Simulation summary

r²SCAN+rVV10 predicts that the etch step CHF3(g) → CHF2 (on 1 O and 2 Sr) + F (on 4 Sr and 1 Ti), with the surface's Ti-O, Sr-O and Sr-O parted (CHF3 breaking its C-F bond) on adsorbate-free, SrO-terminated (001) slab of tetragonal SrTiO3 (surface area of 1.21 nm² per cell) (remark: not checked against measurements) has a reaction energy from the separated reactants to the product of -3.21 eV.

rev-vdW-DF2 gives an ordered monolayer of the phosphonic acid C11H26NO3P (R-PO(OH)2 → RPO3H* + H*, R = 11-aminoundecyl, H* on a surface anion) on pristine m-ZrO2(-111) (Γ = 4.51 molecules nm⁻², 2/cell) (remark: a proton has passed between the heads, so the equation gives their average form) a number of gauche dihedrals in the tail chains of 0 per cell, a mean number of adsorbate–substrate bonds of 1.5 per molecule and an average O(molecule)–Zr(surface) bond distance of 2.18 Å.

rev-vdW-DF2 predicts that one Sc atom filling a monovacancy 3.8 Å beneath the Ir(100) surface (remark: this method missed its lab check on pure metals; the real surface reconstructs, unlike this one) has a substitution energy of Sc for Ir relative to bulk Sc and bulk Ir of -1.96 eV.

PW6B95-D3(BJ)//ωB97X-D3(BJ) gives the protolytic elimination of HI from Hf(NH2)I3 + NH3 to form Hf(NH2)2I2 in the gas phase (remark: the same calculation in ωB97M-V missed its lab check on transition metals' reaction enthalpies) a ΔrH(298 K) of 71.2 kJ/mol.

harmonic transition-state theory on RPBE//rev-vdW-DF2 gives the reaction CH2CCH2* + O* → CH2CCH* + OH* on the Pt(111) surface a common logarithm of the rate constant of the forward reaction in s⁻¹ per site, at 200 °C and unit coverages of 0.6, a common logarithm of the rate constant of the forward reaction in s⁻¹ per site, at 300 °C and unit coverages of 2.7, a common logarithm of the rate constant of the forward reaction in s⁻¹ per site, at 400 °C and unit coverages of 4.3 and a log10 of the reverse rate coefficient in s⁻¹ per surface site at 300 °C, for unit coverages of the reacting species of 2.5.

LAK on r²SCAN+rVV10 geometries gives 2H-WSe2 (P63/mmc) with Cl on 6.25% of the Se sites (2.0×10²¹ cm⁻³) (bulk layered crystal, periodic array of neutral dopants, at the undoped r2SCAN+rVV10 lattice, no spin-orbit coupling) (remark: the same calculation in HSE06 missed its lab check) a conductivity effective mass along c (pristine host, rigid-band model, same electron density) of 0.593 mₑ and a basal-plane (⊥ c) electron conductivity mass of the pristine host under equivalent rigid-band n-type doping of 0.649 mₑ.

r²SCAN with half a core hole predicts that an O atom (of a hydroxyl; neighbours In at 2.07 Å (which has 5 O), In at 2.30 Å (6 O), In at 2.47 Å (6 O); H at 1.010 Å; 1.01 Å from the defect) at interstitial H (charge +1; as a hydroxyl; nearest metals In at 2.6 Å, Zn at 2.6 Å, In at 2.6 Å, In at 2.7 Å and In at 3.2 Å) in amorphous indium zinc oxide with an atomic In:Zn ratio of 1:1 (remark: such values missed their lab check; a learned potential made the glass) has an O K-edge NEXAFS onset shift referenced to the same atom without the defect of 1.83 eV and an O K-edge NEXAFS centroid shift referenced to the same atom without the defect of 1.80 eV.

RPBE//r²SCAN+rVV10 predicts that the reaction SiH3Cl(g) → SiH3* + Cl* (dissociative adsorption; the two halves go to facing atoms of two dimer rows) at whichever two nearby dimer atoms give the lowest path (bare Si and bare Si) on clean Si(001)-2×1 (2.36 nm² cell) (remark: not checked against measurements) has a pre-reaction adsorption energy, negative when bound of 0.17 eV.

RPBE on r²SCAN geometries predicts that an indium-on-nitrogen substitution in TiN (titanium(III) nitride) [Fm-3m, no. 225] (remark: not checked against measurements) has an E_sol(In) vs. bulk In and N2 of 10.44 eV.

r²SCAN + T-matrix and Boltzmann transport predicts that a ruthenium-on-aluminum substitution in zinc-blende aluminum monophosphide [F-43m, no. 216] (charge state +1, free-carrier scattering neglected) (remark: this method missed its lab check on dopants that give free carriers; the defect's scattering is probably a little low) has a κL at 300 K with 1 × 10¹⁷ defects/cm³ of 106 W/m·K, a κ_lat(300 K) at a defect concentration of 1×10¹⁸ cm⁻³ of 104 W/m·K, a lattice thermal conductivity at 300 K for a defect concentration of 1 × 10¹⁹ cm⁻³ of 90.0 W/m·K, a κph (T = 300 K, N_def = 1 × 10²⁰ cm⁻³) of 49.4 W/m·K and a κL at 300 K with 1 × 10²¹ defects/cm³ of 16.9 W/m·K.

ωB97X-D3(BJ) predicts that vapor-phase SiF2 insertion into a bond of RuCl4 producing Ru(SiClF2)Cl3 (remark: a ground state's spin is unsure) has a r(Ru–Cl) of the reacting bond in the first reactant of 2.16 Å, a first-reactant Mayer bond order for the Ru–Cl bond that undergoes reaction of 1.10 and a first reactant's Hirshfeld charge on ruthenium of 0.51 e.

r²SCAN+rVV10 predicts that the reaction Si-O + CH3OH → Si-OCH3 + H-O of one molecule with one Si-O bond in OH-containing amorphous SiO2 (OH/Si molar ratio 1/6, cell composition Si36O75H6) (transition state for one 1.63 Å Si–O bond chosen for a low TS energy, attacked Si bonded to 4 O, leaving O bonded to 2 Si with a bond angle of 136°) (remark: the glass is a bond-switching model) has a wavenumber of the imaginary mode with the remaining glass immobilised of 886 cm^-1, a Si–O distance (attacked atom to leaving atom) of 1.93 Å, a distance between the attacked Si and the O of the molecule of 1.73 Å, a distance between the attacking molecule's oxygen and the transferring hydrogen of 1.18 Å and a d(O_leaving–H_transferred) of 1.25 Å.

r²SCAN predicts that Mg on Ga's site next to a vacancy of Ga in zinc-blende GaP [F-43m] (charge -2, atom: P with 2 Ga at 2.40 to 2.41 Å, 1 P at 2.42 Å and 1 Mg at 2.69 Å, 1.8 Å from the defect) has a ground-state q_Bader(P) of -0.69 e and a P Bader charge variation ΔQ with respect to the perfect lattice of 0.11 e.

r²SCAN gives palladium diffusing by the vacancy mechanism in RuTi [Pm-3m, no. 221] (Ru-site substitutional–vacancy pair, vacancy also on the Ru site) a QTAIM charge of Pd in the ground-state configuration of -1.55 e, a local magnetic moment on Pd in the most stable configuration of 0 μB, a relaxation volume in the lowest-energy state of -1.7 Å³, a shortest Pd-Ti distance in the lowest-energy state of 2.69 Å and a shortest Pd-Ru distance in the lowest-energy state of 3.05 Å.

RPBE + harmonic transition-state theory on rescaled r²SCAN geometries and vibrations predicts that interstitial argon diffusion in IrSi (iridium monosilicide) [Pnma, no. 62] (path through substitutional Ar formed by Si kick-out, along the minimum-D direction [001]) (remark: not checked against measurements; the small cell strains the interstitial, raising its energy; the small cell strains the saddle, raising its energy; one saddle of the network is mostly a move of host atoms, with an assumed prefactor; a lower path may have been missed; most of the impurity would be trapped at vacancies, so a measured diffusivity would be lower) has a log10 of the diffusion coefficient in m²/s at 100 °C of -46.7, a log10 of the diffusion coefficient in m²/s at 400 °C of -28.6, a log10 of the diffusion coefficient in m²/s at 800 °C of -20.2, an apparent activation energy of the diffusion coefficient at 400 °C of 3.01 eV and a base-10 logarithm of the Arrhenius prefactor for diffusion in m²/s at 400 °C of -6.1.

r²SCAN gives an O atom (bonded to 2 Ga and 1 Zn; 3.09 Å from the defect) at an O vacancy (charge 0; the missing O was bonded to 2 In and 2 Zn; nearest metals In at 1.3 Å, Zn at 2.1 Å, In at 2.4 Å, Zn at 3.1 Å and Zn at 3.1 Å) in non-crystalline In–Ga–Zn oxide with [In]:[Ga]:[Zn] = 2:1:3 (remark: not checked against measurements; a learned potential made the glass; with the core hole its sign may differ) an O 1s XPS binding energy shift (initial-state approximation) referenced to the mean of all O sites in the defect-free film of 0.38 eV and an O 1s binding energy shift in the initial-state approximation, relative to the same atom without the defect of 0.20 eV.